r2SCAN run on bixbyite scandia, O vacancy paired with substitutional Zr on the Sc site, charge -1, on the Sc site with 6 O at 2.08 to 2.16 Å, atom: O with 3 Sc at 2.07 to 2.16 Å and 1 Zr at 2.28 Å, 2.3 Å from the defect (remark: the vacancy's electrons may be shared out unevenly) finished: ground-state q_Bader(O) = -1.39 e, defect-induced change in the Bader charge on oxygen = -0.01 e
DD-r²SCAN run on diamond cubic silicon, substitutional Se atom paired with a substitutional Al atom, net magnetization 0 μB (q = +1), 1 μB (q = 0) (remark: such barriers missed their lab check, and real ones can be far lower) finished: electron capture barrier from Marcus theory (initial charge state +1) = 0.29 eV
r²SCAN on HSE06 geometries run on bixbyite In2O3 (Ia-3), Si on In's site next to Zn on In's site, charge +1, spin 1/2, on the In site with 6 O at a mean 2.19 Å and the In site with 6 O at a mean 2.19 Å, about C1 symmetry, nucleus: O with 3 In at 2.12 to 2.20 Å and 1 O at 2.23 Å, with the most spin (remark: a lower, rearranged state exists; in a test radical the isotropic part was over 25% off the all-electron value) finished: ¹⁷O A_iso = -92.9 MHz, anisotropic ¹⁷O hyperfine coupling constant b (A∥ = a + 2b) = -85.1 MHz
RPBE//rev-vdW-DF2 run on acac elimination, SiCl3OC(CH3)(CHC(CH3)(O))* → acac* + SiCl3*, on Ni/Si-terminated NiSi(010) (b < a < c axis convention), acac: acetylacetonate (remark: the path may rise further; may include a sideways shift of the top layer, which this method favours; only an estimate, as no saddle converged) finished: energy of the activated complex relative to the reactant in the gas phase = 0.18 eV
r2SCAN run on an extra N atom in amorphous TiN, in one cell, at the highest saddle of the easiest endless path, with nearby atoms N 1.40, Ti 2.01, Ti 2.04, Ti 2.54 Å away, without zero-point energy (remark: not checked against measurements; exchange with the host's own atoms wasn't searched, and may be easier; for H in metallic glasses such barriers are mostly above the measured ones; a learned potential made the glass) finished: permeation activation energy (per atom, referenced to gas-phase N2) = 1.55 eV, diffusion barrier = 3.91 eV
DD-r²SCAN run on wurtzite gallium(III) nitride (P63mc), Ga vacancy paired with substitutional Ge on the Ga site, net magnetization 3 μB (q = +1), 2 μB (q = 0) (remark: the spin is unsure) finished: offset ΔQ of the potential energy curve minima for charge states +1 and 0 = 1.82 amu^½ Å, maximum displacement of any atom between the q = +1 and q = 0 geometries = 0.16 angstrom
LDA + Kubo-Greenwood on PBEsol geometries run on TiSi (titanium monosilicide) (Pnma), Ti randomly substituted for Si, 6.2 per 100 lattice sites, i.e. 12% of the Si sublattice, ferromagnetic initialization, static lattice, directionally averaged (remark: may be somewhat high, as the method gives the perfect crystal a resistivity too; the host has few or slow carriers, so it may be off severalfold; relaxed without spin) finished: residual resistivity ρ_↑ of the spin channel parallel to the initial magnetic moments = 340 μΩ-cm, spin-down residual resistivity (spin antiparallel to the initial moments) = 340 μΩ-cm
r²SCAN with half a core hole run on amorphous In-Ga oxide (In:Ga = 2:1), O atom (of a hydroxyl; neighbours Ga at 1.91 Å (which has 4 O), Ga at 1.95 Å (5 O); H at 1.016 Å; 1.02 Å from the defect) at interstitial H (charge +1; as a hydroxyl; nearest metals Ga at 2.3 Å, Ga at 2.5 Å, In at 2.7 Å, In at 3.1 Å and In at 3.3 Å) (remark: such values missed their lab check; a learned potential made the glass; includes a lasting rearrangement of the glass) finished: ΔE_onset (O K-edge XAS, relative to the same atom without the defect) = 1.48 eV, O K-edge absorption centroid shift relative to the same atom without the defect = 1.83 eV
transition-state theory on r²SCAN+rVV10 run on isolated Mg adatom on Au(111) at an A step (square microfacet) (remark: this method missed its lab check on barriers; the adatom is metastable, as it's lower once it enters or rearranges the surface) finished: hop frequency per pathway along the bottom of the step at 25 °C = 390000 s⁻¹, hop frequency per pathway along the bottom of the step at 100 °C = 1.1e+07 s⁻¹, hop frequency per pathway along the bottom of the step at 250 °C = 4.7e+08 s⁻¹, hop frequency per pathway along the bottom of the step at 400 °C = 3.8e+09 s⁻¹
r²SCAN with semicore states run on amorphous InGaZnO_x (In/Ga/Zn molar ratio 5/1/3), In atom (bonded to 5 O at 2.08 to 2.28 Å), defect-free, melt-quenched sample 5 (remark: such values missed their lab check, which had only other elements; a learned potential made the glass; the sign means little, as η is near 1) finished: ¹¹⁵In nuclear quadrupole coupling constant (C_Q) = 144 MHz
HSE06 ΔSCF run on amorphous HfO2 on amorphous Al2O3, Hf atom (bonded to 7 O at 1.99 to 2.50 Å; 2.9 Å from the defect's centre; 1.0 Å into the amorphous HfO2 from the interface) at interstitial H (charge +1; 0.6 Å into the amorphous HfO2 from the interface) in a stack (remark: atoms' shifts narrowly missed their lab check; one small model of the interface; includes a wider rearrangement of the stack; the frozen core made Hf's shifts 21% too large in test molecules) finished: ΔBE (Hf 4f, same atom, with defect minus without) = 0.22 eV
HISS run on near-interface oxygen vacancy in a-HfO2/a-In2O3, site in the amorphous HfO2 film, 4.1 Å off interface 1, CN = 4 (Hf), electron chemical potential at the a-In2O3 VBM, with respect to O2 molecules (remark: one site in one model; not checked against measurements) finished: ΔEf, charge state 0 = 6.60 eV
binary-encounter-Bethe (BEB) theory on Hartree-Fock orbitals with an ωB97M-V threshold run on gaseous AlBr3(py), name: tribromo(pyridine)aluminium (remark: this method missed its lab check) finished: peak electron-impact TICS = 25.5 Å²
r²SCAN with HSE06 band edges run on wurtzite InN (P63mc), Si on N's site (remark: an unsure finite-size correction; this method missed its lab check) finished: transition level ε(4+/2+) measured from the VBM = 0.65 eV, transition level ε(4+/2+) measured down from the CBM = 0.03 eV
r²SCAN+rVV10 with HSE06 band edges run on zinc-blende ZnTe, Mn in an interstitial position, dopant-favourable growth limit, μ_Mn − μ_Mn(elemental) = -0.28 eV (remark: a lower state may be missing; not checked against measurements) finished: E_form at the VBM (q = +2) = -0.12 eV, E_form at the VBM (q = -1) = 4.73 eV, E_form at the VBM (q = -2) = 7.40 eV
binary-encounter-Bethe (BEB) theory on G0W0 levels//ωB97X-D3(BJ) run on gaseous BMe2(SMe), name: (methanethiolato)dimethylborane (remark: not checked against measurements) finished: position of the maximum in the electron ionisation cross-section = 68 eV
r²SCAN+rVV10 run on hydroxylated wz-ZnO(0001) at a bridging-OH density of 5.6 nm⁻², reaction O-H* + O-ZnCl* → (O)2Zn* + HCl (later ligand exchange; following O-H* + ZnCl2 → O-ZnCl* + HCl; the grafted Zn is bonded to one O and one OH of the surface), cell area 1.08 nm² (remark: the polar slab has an unscreened field) finished: zero-point energy correction to ΔE, products separated = -0.14 eV
HSE06 (partly with r²SCAN force constants) + T-matrix and Boltzmann transport run on cubic boron arsenide (F-43m), substitutional Mo on the B site, charge-neutral paramagnetic centers with 1 unpaired electron, N_def = 1×10^20 cm^-3 (remark: the same calculation in r2SCAN missed its lab check; leaves out scattering by the defect's spin or reorientation; rough, as its electronic state depends on the k-points) finished: phonon thermal conductivity kph at 300 K for a Casimir length of 20 nm = 17.6 W/(m K), phonon thermal conductivity kph at 300 K for a Casimir length of 100 nm = 42.4 W/(m K), phonon thermal conductivity kph at 300 K for a Casimir length of 1000 nm = 73.7 W/(m K)
r²SCAN ΔSCF on r²SCAN+rVV10 geometries run on clean Ni(111), O atom (in C5MoO5; bonded to C; one of 2 alike) of reacted Mo(CO)6 (split into C5MoO5 (on Ni) and CO (on Ni)), at a coverage of 1.20/nm² (remark: not checked against measurements; other products may be lower) finished: initial-state part of the O 1s shift (relative to O bonded to C in gaseous hexacarbonylmolybdenum, after adding the adsorbate-free surface's work function) = -0.25 eV
PBE0-D3(BJ) on r²SCAN+rVV10 geometries run on GeSe2 with an amorphous structure, one Cl2 molecule, min.-energy site, 1 cell, d(center–nearest atom) = 3.25 Å in pristine glass, min. contact d(Cl···Se) = 2.69 Å (remark: not checked against measurements; a learned potential made the glass; for the intact gas, which may also react with the glass; the gas is partly an ion, which semilocal DFT favours) finished: gas insertion energy E_ins (w.r.t. the free gas, negative for binding) = -0.50 eV
RPBE on r²SCAN geometries run on Hf (hafnium) (P63/mmc), rhodium impurity atoms dissolved (remark: the same calculation in r2SCAN missed its lab check on differences between solutes) finished: activation energy for vacancy-mediated diffusion at equilibrium, referenced to the most stable site = 2.81 eV
ωB97M-V/SMD//B3LYP-D4 run on INT2 of the aqueous Br2 oxidation of the In-N bond in the InCl2(H2O)-NH2 cluster model of InN, 3 further explicit waters, etchant at 1 mol/L, multistep oxidation; at this point: with the bond whole and no new group other than water on the metal after the oxidant has split finished: Wiberg bond order (WBO) of the indium–nitrogen bond to the leaving group = 0.29, IAO charge on the central In atom = 1.31 e, IAO charge q(N) of the leaving atom = -0.69 e
PBEsol on HSE06 geometries run on germanium-I, substitutional N atom paired with a substitutional In atom, at the measured lattice, charge -1, spin 1/2, about C3v symmetry, nucleus: Ge with 4 Ge at 2.45 to 2.46 Å, 8.27 Å from the atom with the most spin, mean of 6 alike (remark: the cell is far too small for this state; sensitive to the k-mesh) finished: Voronoi spin population of the atom = 0.009 electrons
ωB97M-V/C-PCM//B3LYP-D4 run on aqueous Ga(NH2)2(NH3)-NHGa(NH2)2(NH3) + HF + H3O⁺ reaction (Ga–N cleavage, GaN cluster model), reactants plus 3 explicit H2O, preformed etchant complex conc. 1 M, incoming group attaches to the metal first (remark: this method missed its lab check; the change with temperature is unreliable; the metal has fewer neighbors than in many solids, so may react far more easily than its film; the metal may hold too few waters; ωB97M-V's barriers on metals are below measured ones; forms with a further bridge, which can be much lower, were left out) finished: log₁₀(k_TST/s⁻¹) per bond (80 °C, [preassociated etchant] = 1 M) = 2.6